Calculated properties

When the (100) surface of LiBa2OsO6 (Fm-3m) (ending in half a plane of Ba over O) is calculated with r2SCAN, the sphere-integrated magnetisation of the outermost osmium atoms is 0.37 μ_B.

When the (11-1) surface plane of V2Te9 (C2/c, monoclinic) (Te-terminated, with Te and Te beneath) is calculated with r²SCAN+rVV10, the sphere-integrated magnetisation of the outermost vanadium atoms is 1.48 μ_B.

When the (103) surface of UCu2Si2 (I4/mmm) (ending in Cu over Si) is calculated with r2SCAN, the sphere-integrated magnetisation of the outermost uranium atoms is 2.36 μ_B.

We ran r2SCAN on the (100) surface plane of Ni3Pt5 (P4/mmm, tetragonal) (terminated by a half layer of Ni2Pt2, with NiPt3 beneath) and found that its sphere-integrated magnetisation of the outermost nickel atoms is 1.12 μ_B and its sphere-integrated magnetisation of the outermost platinum atoms is 0.15 μ_B.

When the (10-12) surface plane of MgRhTeO6 (P-31c, trigonal) (terminated by 2 O, with 2 O and RhTe beneath) is calculated with r2SCAN, the sphere-integrated magnetisation of the outermost rhodium atoms is 0.63 μ_B.

We ran r2SCAN on the (100) surface plane of Co3Sn2 (Pnma, orthorhombic) (Sn-terminated, with Co beneath) and found that its sphere-integrated magnetisation of the outermost cobalt atoms is 1.81 μ_B.

We ran r2SCAN on the (001) surface of Mn3Si (Pmmn) (ending in Mn over Si) and found that its sphere-integrated magnetisation of the outermost manganese atoms is 3.74 μ_B.

When the (010) surface of C9H10CeNO12 (P-1) (ending in half a plane of H over H) is calculated with r²SCAN+rVV10, the sphere-integrated magnetisation of the outermost cerium atoms is 0.94 μ_B.

When the (10-11) surface plane of TbMn6Sn6 (P6/mmm, hexagonal) (terminated by 2 Sn, with 3 Mn beneath) is calculated with r2SCAN (remark: 4f moments left out), the sphere-integrated magnetisation of the outermost manganese atoms is 4.09 μ_B.

When the (010) surface plane of TaCo2B (P21/c, monoclinic) (terminated by 2 Co, with TaB beneath) is calculated with r2SCAN, the sphere-integrated magnetisation of the outermost cobalt atoms is 1.33 μ_B.

When the (10-11) surface plane of CaNi3 (R-3m, rhombohedral) (terminated by a half layer of Ca, with Ni beneath) is calculated with r2SCAN, the sphere-integrated magnetisation of the outermost nickel atoms is 0.59 μ_B.

When the (010) surface plane of Ba2FeO4 (P21/c, monoclinic) (BaO-terminated, with BaO beneath) is calculated with r²SCAN+U, the sphere-integrated magnetisation of the outermost iron atoms is 3.01 μ_B.

When the (0001) surface plane of NiSnTeO6 (P-31c, trigonal) (terminated by a half layer of Sn, with 3 O beneath) is calculated with r²SCAN+U, the sphere-integrated magnetisation of the outermost nickel atoms is 1.06 μ_B.

We ran r²SCAN+U on the (100) surface plane of La3VO6 (Cmc21, orthorhombic) (terminated by a half layer of O, with La, a half layer of O and LaVO2 beneath) and found that its sphere-integrated magnetisation of the outermost vanadium atoms is 1.45 μ_B.

We ran r2SCAN on the (110) surface plane of DyCr4Al8 (I4/mmm, tetragonal) (terminated by a half layer of Cr, with 2 Al beneath) (remark: 4f moments left out) and found that its sphere-integrated magnetisation of the outermost chromium atoms is 3.41 μ_B.

When the (0001) surface plane of BiRhGeO6 (P-31c, trigonal) (terminated by a half layer of Bi, with 3 O beneath) is calculated with r2SCAN, the sphere-integrated magnetisation of the outermost rhodium atoms is 0.71 μ_B.